Relaxed structures from a DFT study of Ce on Zn's site in MgZnO2 (Pmc21)

They can include metastable forms and reference structures, such as a clean host or a free molecule. Learned potentials proposed many of the starting structures, and made any amorphous part.

A periodic cell (CeMg16O32Zn15), relaxed in DD-RSH-CAM with forces of up to 0.46 eV/Å left:
64
Lattice="-6.5291 5.614 5.1527 -6.5291 5.614 -5.1527 -6.5291 -5.614 5.1527" pbc="T T T"
Mg -6.577 4.575 -2.576
Mg -9.796 4.68 -2.563
O -8.204 3.735 -1.973
O -4.908 3.747 -1.995
O -9.821 6.537 -1.964
Mg -9.763 0.899 -0.099
Zn -11.437 3.798 -0.066
Mg -6.538 0.957 0.008
Mg -3.277 0.957 0.009
Zn -8.194 3.726 0.014
Zn -4.908 3.735 -0.003
Mg -9.816 6.581 -0.005
Zn -11.437 9.36 0.019
O -11.436 1.827 0.467
O -8.192 1.834 0.576
O -4.908 1.853 0.588
O -6.551 4.637 0.635
O -13.06 4.715 0.598
O -9.813 4.714 0.598
O -11.436 7.477 0.596
O -13.074 10.311 0.613
Mg -9.768 -1.042 2.575
Mg -6.548 -0.934 2.59
Zn -14.762 1.876 2.564
Zn -8.114 1.877 2.564
Zn -4.908 1.867 2.571
Mg -6.528 4.619 2.585
Mg -13.125 4.758 2.561
Mg -9.748 4.759 2.561
Zn -14.705 7.49 2.579
Zn -11.436 7.475 2.582
Ce -11.438 1.87 2.67
O -4.907 -1.865 3.113
O -16.346 6.508 3.101
O -8.14 -1.879 3.179
O -6.526 0.924 3.187
O -4.907 3.736 3.184
O -14.692 3.758 3.163
O -8.182 3.759 3.164
O -11.437 3.944 3.212
O -13.081 6.575 3.201
O -9.793 6.575 3.202
O -13.181 0.814 3.274
O -9.692 0.81 3.275
Mg -6.58 -4.714 5.054
Mg -6.527 0.967 5.147
Zn -8.149 -1.889 5.166
Zn -14.688 3.742 5.153
Zn -8.183 3.743 5.154
Mg -13.132 0.883 5.268
Mg -9.742 0.882 5.269
Zn -11.436 3.819 5.257
O -11.436 1.845 5.599
O -8.151 -3.78 5.73
O -9.792 -0.978 5.787
O -14.724 1.864 5.753
O -8.149 1.863 5.753
O -16.326 4.696 5.764
O -13.084 4.716 5.786
O -9.788 4.716 5.786
Mg -9.817 -0.995 7.737
Zn -14.697 1.876 7.732
Zn -11.436 1.868 7.675
O -13.055 0.895 8.253

A periodic cell (CeMg16O32Zn15, net moment 2 μB), relaxed in DD-RSH-CAM with forces of up to 0.24 eV/Å left:
64
Lattice="-6.5291 5.614 5.1527 -6.5291 5.614 -5.1527 -6.5291 -5.614 5.1527" pbc="T T T"
Mg -6.608 4.575 -2.574
O -8.229 3.726 -1.964
O -4.907 3.803 -1.997
O -9.842 6.517 -1.951
Mg -9.779 0.908 -0.119
Zn -11.436 3.791 -0.097
Mg -6.55 0.973 0.018
Mg -3.265 0.973 0.018
Zn -8.204 3.722 0.023
Zn -4.907 3.738 -0.002
Mg -13.044 6.573 0.007
Mg -9.829 6.573 0.007
Zn -11.437 9.359 0.029
O -11.437 1.848 0.393
O -8.216 1.833 0.6
O -4.907 1.855 0.589
O -6.557 4.628 0.633
O -13.046 4.701 0.615
O -9.826 4.702 0.616
O -11.437 7.481 0.617
O -13.074 10.322 0.612
Mg -9.736 -1.039 2.579
Mg -6.538 -0.942 2.575
Mg -3.277 -0.942 2.575
Zn -14.78 1.846 2.585
Zn -8.092 1.847 2.584
Zn -4.908 1.866 2.575
Mg -6.538 4.604 2.579
Mg -13.112 4.788 2.579
Mg -9.762 4.788 2.579
Zn -14.71 7.493 2.569
Zn -11.437 7.511 2.6
Ce -11.437 1.865 2.672
O -4.908 -1.882 3.082
O -16.34 6.495 3.08
O -8.115 -1.888 3.189
O -6.503 0.903 3.202
O -14.665 3.74 3.157
O -8.208 3.739 3.157
O -4.908 3.736 3.191
O -11.437 4.015 3.229
O -13.084 6.605 3.214
O -9.789 6.605 3.214
O -13.258 0.779 3.293
O -9.615 0.778 3.294
Mg -6.565 -4.706 5.034
Zn -8.14 -1.892 5.175
Zn -14.693 3.742 5.152
Zn -8.18 3.743 5.152
Zn -11.436 3.834 5.242
Mg -13.146 0.876 5.262
Mg -9.727 0.876 5.263
O -11.436 1.845 5.562
O -14.735 1.866 5.747
O -8.138 1.866 5.747
O -8.128 -3.781 5.753
O -9.787 -0.986 5.786
O -16.328 4.708 5.765
O -13.094 4.724 5.775
O -9.779 4.724 5.775
Mg -9.806 -1.01 7.732
Zn -11.437 1.849 7.654
Zn -14.693 1.879 7.722
O -13.062 0.881 8.233
